Calculated properties

Q: What does transition-state theory on ωB97M-V//r2SCAN+rVV10 give for diethylzinc adsorbed on a full inhibitor layer of aniline (bound by aniline + OH* → C6H6N* + H2O; 4.2 per nm²) on a-HfO2 slab with 6.7 surface OH per nm² (lateral cell area 1.19 nm², under 10 Pa of gas) (remark: not checked against measurements; one patch of a glass that a learned potential made; with estimated vibrations)?
A: The log10(θ) at adsorption-desorption equilibrium for the intact molecule, 250 °C, reactions ignored is -7.3.

Q: What does transition-state theory on r2SCAN+rVV10 give for W(CO)6 adsorbed on a full inhibitor layer of (dimethylamino)trimethylsilane (bound by SiMe3(NMe2) → SiC5H14N* + ½ H2; 2.0 per nm²) on clean W(110) surface (lateral cell area 1.48 nm², under 10 Pa of gas) (remark: not checked against measurements; with estimated vibrations)?
A: The log10(θ) at adsorption-desorption equilibrium for the intact molecule, 250 °C, reactions ignored is -8.9.

Task: estimate the transition-state theory on optB88-vdW//r2SCAN+rVV10 result for methoxo(methyl)bis(methylcyclopentadienyl)hafnium adsorbed on amorphous SiO2 with 4.1 F per nm² (1.45 nm² cell, gas at 10 Pa) (remark: not checked against measurements; one patch of a glass that a learned potential made; the adsorbed molecule has a nearly broken bond; the slab has a lower form).
Answer: log10(θ) at adsorption-desorption equilibrium for the intact molecule, 250 °C, reactions ignored -9.0

Task: estimate the transition-state theory on rev-vdW-DF2//r2SCAN+rVV10 result for MoO2Cl2 adsorbed on a full inhibitor layer of 2,2,6,6-tetramethyl-3,5-heptanedione (enol) (bound by Hthd → C11H19O2* + ½ H2; 1.7 per nm²), less one molecule per cell, on bare TiN(100) (1.78 nm² cell, gas at 10 Pa) (remark: not checked against measurements; its electronic state is in doubt; with estimated vibrations).
Answer: log10(θ) at adsorption-desorption equilibrium for the intact molecule, 400 °C, reactions ignored 0.0

Q: What does transition-state theory on r2SCAN+rVV10 give for tetraisopropoxohafnium adsorbed on a full inhibitor layer of acetic acid (bound by AcOH → C2H3O2* + ½ H2; 6.7 per nm²), less one molecule per cell, on bare Cu(111) (1.48 nm² cell, gas at 10 Pa) (remark: not checked against measurements; with estimated vibrations)?
A: The log10(θ) at adsorption-desorption equilibrium for the intact molecule, 250 °C, reactions ignored is -8.2.